According to PBEsol + Boltzmann transport with a constant mean free path, AgLuPb [P-62m, hexagonal] (r2SCAN structure) (remark: the same calculation in r2SCAN missed its lab check; so anisotropic that a polycrystal's value can lie far from the mean) has an effective carrier density derived from the magnitude of the averaged Hall coefficient at 295 K of 0.435 ×10²² cm⁻³ and a Hall mobility at 295 K divided by the mean free path in nm of 1.91 cm²/Vs.
According to r²SCAN with spin–orbit coupling + Boltzmann transport with a constant mean free path, CSn3Zr5 [P63/mcm, hexagonal] (r2SCAN structure) (remark: the same calculation in r2SCAN missed its lab check; so anisotropic that a polycrystal's value can lie far from the mean) has an effective carrier density derived from the magnitude of the averaged Hall coefficient at 295 K of 1.55 ×10²² cm⁻³ and a Hall mobility at 295 K divided by the mean free path in nm of 1.85 cm²/Vs.
According to HSE06 + Boltzmann transport with a constant mean free path, Cu2LiSn [P63/mmc, hexagonal] (r2SCAN structure) (remark: the same calculation in r2SCAN missed its lab check) has an effective carrier density derived from the magnitude of the averaged Hall coefficient at 295 K of 2.53 ×10²² cm⁻³ and a Hall mobility at 295 K divided by the mean free path in nm of 1.84 cm²/Vs.
At the r²SCAN with spin–orbit coupling + Boltzmann transport with a constant mean free path level, PdSiTi [Pnma, orthorhombic] (r2SCAN structure, axes b < a < c) (remark: the same calculation in r2SCAN missed its lab check) shows an effective carrier density derived from the magnitude of the averaged Hall coefficient at 295 K of 0.126 ×10²² cm⁻³ and a Hall mobility at 295 K divided by the mean free path in nm of 4.56 cm²/Vs.
At the r²SCAN + Boltzmann transport with a constant mean free path level, IrIn2 [Fddd] (r2SCAN structure, axes a < b < c) (remark: this method missed its lab check; the bands' parts of the mean Hall coefficient nearly cancel, so unequal scattering could change even its sign) shows an effective carrier density derived from the magnitude of the averaged Hall coefficient at 295 K of 5.72 ×10²² cm⁻³ and a Hall mobility at 295 K divided by the mean free path in nm of 0.770 cm²/Vs.
According to LAK + Boltzmann transport with a constant mean free path, Pd3Te2 [Cmcm, orthorhombic] (r2SCAN structure, axes a < c < b) (remark: the same calculation in r2SCAN missed its lab check; so anisotropic that a polycrystal's value can lie far from the mean) has an effective carrier density derived from the magnitude of the averaged Hall coefficient at 295 K of 3.90 ×10²² cm⁻³ and a Hall mobility at 295 K divided by the mean free path in nm of 1.22 cm²/Vs.
According to PBEsol + Boltzmann transport with a constant mean free path, SrPb3 [Pm-3m] (r2SCAN structure) (remark: the same calculation in r2SCAN missed its lab check; the lattice has imaginary phonons at 295 K in one or more functionals) has an effective carrier density derived from the magnitude of the averaged Hall coefficient at 295 K of 0.258 ×10²² cm⁻³ and a Hall mobility at 295 K divided by the mean free path in nm of 10.1 cm²/Vs.
At the LAK + Boltzmann transport with a constant mean free path level, Cu4Ge2Zr3 [P-62m, hexagonal] (r2SCAN structure) (remark: the same calculation in r2SCAN missed its lab check) shows an effective carrier density derived from the magnitude of the averaged Hall coefficient at 295 K of 0.735 ×10²² cm⁻³ and a Hall mobility at 295 K divided by the mean free path in nm of 2.60 cm²/Vs.
At the r²SCAN with spin–orbit coupling + Boltzmann transport with a constant mean free path level, LaPdTl [P-62m] (r2SCAN structure) (remark: the same calculation in r2SCAN missed its lab check; so anisotropic that a polycrystal's value can lie far from the mean) shows an effective carrier density derived from the magnitude of the averaged Hall coefficient at 295 K of 1.14 ×10²² cm⁻³ and a Hall mobility at 295 K divided by the mean free path in nm of 2.55 cm²/Vs.
At the PBEsol + Boltzmann transport with a constant mean free path level, gamma-TiCu [P4/nmm] (r2SCAN structure) (remark: the same calculation in r2SCAN missed its lab check) shows an effective carrier density derived from the magnitude of the averaged Hall coefficient at 295 K of 7.64 ×10²² cm⁻³ and a Hall mobility at 295 K divided by the mean free path in nm of 0.759 cm²/Vs.
At the r²SCAN with spin–orbit coupling + Boltzmann transport with a constant mean free path level, GeNb3S6 [P63/mcm, hexagonal] (r2SCAN structure) (remark: the same calculation in r2SCAN missed its lab check; so anisotropic that a polycrystal's value can lie far from the mean) shows an effective carrier density derived from the magnitude of the averaged Hall coefficient at 295 K of 0.500 ×10²² cm⁻³ and a Hall mobility at 295 K divided by the mean free path in nm of 3.54 cm²/Vs.
According to r²SCAN with spin–orbit coupling + Boltzmann transport with a constant mean free path, B4Ir4Y [P42/n, tetragonal] (r2SCAN structure) (remark: the same calculation in r2SCAN missed its lab check; so anisotropic that a polycrystal's value can lie far from the mean) has an effective carrier density derived from the magnitude of the averaged Hall coefficient at 295 K of 0.948 ×10²² cm⁻³ and a Hall mobility at 295 K divided by the mean free path in nm of 2.01 cm²/Vs.
At the r²SCAN + Boltzmann transport with a constant mean free path level, gamma''-NbNi3 [I4/mmm] (r2SCAN structure) (remark: this method missed its lab check) shows an effective carrier density derived from the magnitude of the averaged Hall coefficient at 295 K of 6.79 ×10²² cm⁻³ and a Hall mobility at 295 K divided by the mean free path in nm of 0.686 cm²/Vs.
At the r²SCAN + Boltzmann transport with a constant mean free path level, Sr2Pb3 [P4/mbm] (r2SCAN structure) (remark: this method missed its lab check) shows an effective carrier density derived from the magnitude of the averaged Hall coefficient at 295 K of 1.47 ×10²² cm⁻³ and a Hall mobility at 295 K divided by the mean free path in nm of 1.95 cm²/Vs.
According to r²SCAN + Boltzmann transport with a constant mean free path, zirconium thallium carbide MAX phase (r2SCAN structure) (remark: this method missed its lab check; so anisotropic that a polycrystal's value can lie far from the mean) has an effective carrier density derived from the magnitude of the averaged Hall coefficient at 295 K of 0.526 ×10²² cm⁻³ and a Hall mobility at 295 K divided by the mean free path in nm of 5.47 cm²/Vs.
At the HSE06 + Boltzmann transport with a constant mean free path level, B11 AgZr [P4/nmm, tetragonal] (r2SCAN structure) (remark: the same calculation in r2SCAN missed its lab check) shows an effective carrier density derived from the magnitude of the averaged Hall coefficient at 295 K of 5.59 ×10²² cm⁻³ and a Hall mobility at 295 K divided by the mean free path in nm of 0.802 cm²/Vs.
At the r²SCAN with spin–orbit coupling + Boltzmann transport with a constant mean free path level, BaGa2Pt2 [P21/c, monoclinic] (r2SCAN structure, axes b < c < a) (remark: the same calculation in r2SCAN missed its lab check; so anisotropic that a polycrystal's value can lie far from the mean) shows an effective carrier density derived from the magnitude of the averaged Hall coefficient at 295 K of 1.30 ×10²² cm⁻³ and a Hall mobility at 295 K divided by the mean free path in nm of 1.32 cm²/Vs.
At the r²SCAN + Boltzmann transport with a constant mean free path level, β-MoB [Cmcm] (r2SCAN structure, axes c < a < b) (remark: this method missed its lab check) shows an effective carrier density derived from the magnitude of the averaged Hall coefficient at 295 K of 7.21 ×10²² cm⁻³ and a Hall mobility at 295 K divided by the mean free path in nm of 1.19 cm²/Vs.
At the r²SCAN + Boltzmann transport with a constant mean free path level, Pd2B [Pnnm] (r2SCAN structure, axes c < a < b) (remark: this method missed its lab check; so anisotropic that a polycrystal's value can lie far from the mean) shows an effective carrier density derived from the magnitude of the averaged Hall coefficient at 295 K of 8.12 ×10²² cm⁻³ and a Hall mobility at 295 K divided by the mean free path in nm of 0.644 cm²/Vs.
At the r²SCAN with spin–orbit coupling + Boltzmann transport with a constant mean free path level, half-Heusler BiMgNi (r2SCAN structure) (remark: the same calculation in r2SCAN missed its lab check) shows an effective carrier density derived from the magnitude of the averaged Hall coefficient at 295 K of 2.54 ×10²² cm⁻³ and a Hall mobility at 295 K divided by the mean free path in nm of 1.93 cm²/Vs.
At the HSE06 + Boltzmann transport with a constant mean free path level, Nb5O9Sr2 [P4/mmm, tetragonal] (r2SCAN structure) (remark: the same calculation in r2SCAN missed its lab check; so anisotropic that a polycrystal's value can lie far from the mean) shows an effective carrier density derived from the magnitude of the averaged Hall coefficient at 295 K of 1.71 ×10²² cm⁻³ and a Hall mobility at 295 K divided by the mean free path in nm of 1.14 cm²/Vs.
According to HSE06 + Boltzmann transport with a constant mean free path, CrB-type strontium monogermanide (r2SCAN structure, axes c < a < b) (remark: the same calculation in r2SCAN missed its lab check; so anisotropic that a polycrystal's value can lie far from the mean) has an effective carrier density derived from the magnitude of the averaged Hall coefficient at 295 K of 0.621 ×10²² cm⁻³ and a Hall mobility at 295 K divided by the mean free path in nm of 2.31 cm²/Vs.
At the LAK + Boltzmann transport with a constant mean free path level, CGe3Y5 [P63/mcm, hexagonal] (r2SCAN structure) (remark: the same calculation in r2SCAN missed its lab check; so anisotropic that a polycrystal's value can lie far from the mean) shows an effective carrier density derived from the magnitude of the averaged Hall coefficient at 295 K of 1.15 ×10²² cm⁻³ and a Hall mobility at 295 K divided by the mean free path in nm of 1.73 cm²/Vs.
According to r²SCAN with spin–orbit coupling + Boltzmann transport with a constant mean free path, AuBiCa [P63mc, hexagonal] (r2SCAN structure) (remark: the same calculation in r2SCAN missed its lab check; without dispersion, so weakly bound layers or chains may lie too far apart; its Fermi surface is small, so slight doping could change this greatly; the mean Hall coefficient's sign depends on the scattering that is assumed; so anisotropic that a polycrystal's value can lie far from the mean) has an effective carrier density derived from the magnitude of the averaged Hall coefficient at 295 K of 0.100 ×10²² cm⁻³ and a Hall mobility at 295 K divided by the mean free path in nm of 3.67 cm²/Vs.
According to r²SCAN with spin–orbit coupling + Boltzmann transport with a constant mean free path, Mo3Se4 [R-3] (r2SCAN structure) (remark: the same calculation in r2SCAN missed its lab check) has an effective carrier density derived from the magnitude of the averaged Hall coefficient at 295 K of 0.294 ×10²² cm⁻³ and a Hall mobility at 295 K divided by the mean free path in nm of 2.29 cm²/Vs.
According to LAK + Boltzmann transport with a constant mean free path, InNi2Ti2 [P42/mnm, tetragonal] (r2SCAN structure) (remark: the same calculation in r2SCAN missed its lab check; so anisotropic that a polycrystal's value can lie far from the mean) has an effective carrier density derived from the magnitude of the averaged Hall coefficient at 295 K of 1.33 ×10²² cm⁻³ and a Hall mobility at 295 K divided by the mean free path in nm of 2.91 cm²/Vs.
According to r²SCAN with spin–orbit coupling + Boltzmann transport with a constant mean free path, BaAg2Ge2 [I4/mmm] (r2SCAN structure) (remark: the same calculation in r2SCAN missed its lab check) has an effective carrier density derived from the magnitude of the averaged Hall coefficient at 295 K of 19.2 ×10²² cm⁻³ and a Hall mobility at 295 K divided by the mean free path in nm of 0.212 cm²/Vs.
According to r²SCAN + Boltzmann transport with a constant mean free path, C14 Laves phase CaLi2 (r2SCAN structure) (remark: this method missed its lab check; the bands' parts of the mean Hall coefficient nearly cancel, so unequal scattering could change even its sign) has an effective carrier density derived from the magnitude of the averaged Hall coefficient at 295 K of 17.5 ×10²² cm⁻³ and a Hall mobility at 295 K divided by the mean free path in nm of 0.263 cm²/Vs.
At the HSE06 + Boltzmann transport with a constant mean free path level, orthorhombic Ni3Ta (r2SCAN structure, axes a < c < b) (remark: the same calculation in r2SCAN missed its lab check; so anisotropic that a polycrystal's value can lie far from the mean) shows an effective carrier density derived from the magnitude of the averaged Hall coefficient at 295 K of 8.25 ×10²² cm⁻³ and a Hall mobility at 295 K divided by the mean free path in nm of 0.553 cm²/Vs.
At the r²SCAN + Boltzmann transport with a constant mean free path level, HgPd5Se [P4/mmm, tetragonal] (r2SCAN structure) (remark: this method missed its lab check) shows an effective carrier density derived from the magnitude of the averaged Hall coefficient at 295 K of 1.63 ×10²² cm⁻³ and a Hall mobility at 295 K divided by the mean free path in nm of 1.45 cm²/Vs.
At the LAK + Boltzmann transport with a constant mean free path level, PtSb2Zr6 [P-62m, hexagonal] (r2SCAN structure) (remark: the same calculation in r2SCAN missed its lab check; so anisotropic that a polycrystal's value can lie far from the mean) shows an effective carrier density derived from the magnitude of the averaged Hall coefficient at 295 K of 0.585 ×10²² cm⁻³.
According to PBEsol + Boltzmann transport with a constant mean free path, Ni3Sn2 [Pnma, orthorhombic] (r2SCAN structure, axes b < a < c) (remark: the same calculation in r2SCAN missed its lab check) has an effective carrier density derived from the magnitude of the averaged Hall coefficient at 295 K of 4.72 ×10²² cm⁻³ and a Hall mobility at 295 K divided by the mean free path in nm of 0.929 cm²/Vs.